Task: estimate the DD-r2SCANH with spin-orbit coupling result for Sn2HfO6 [P42/mnm].
Answer: excess of the least direct gap over the band gap by DD-r2SCANH 0.00 eV

Q: What does DD-r2SCANH with spin-orbit coupling give for NbTlK3O3F3 [Aem2]?
A: The excess of the least direct gap over the band gap by DD-r2SCANH is 0.00 eV.

Q: What does DD-r2SCANH give for SmCsS2 [P63/mmc] (remark: 4f levels left out)?
A: The excess of the least direct gap over the band gap by DD-r2SCANH is 0.52 eV.

Q: What does DD-r2SCANH with spin-orbit coupling give for Zn10Mg7As2Te14 [Fmm2]?
A: The excess of the least direct gap over the band gap by DD-r2SCANH is 0.02 eV.

Q: What does DD-r2SCANH with spin-orbit coupling give for CaCs2P2S6 [P21/c]?
A: The excess of the least direct gap over the band gap by DD-r2SCANH is 0.14 eV.

Q: What does DD-r2SCANH with spin-orbit coupling give for ScSbO3 [P-31c]?
A: The excess of the least direct gap over the band gap by DD-r2SCANH is 0.94 eV.

Task: estimate the DD-r2SCANH with spin-orbit coupling result for Be3HgSe4 [I-42m].
Answer: excess of the least direct gap over the band gap by DD-r2SCANH 0.00 eV

Task: estimate the DD-r2SCANH with spin-orbit coupling result for NaBeAs [P63/mmc].
Answer: excess of the least direct gap over the band gap by DD-r2SCANH 0.36 eV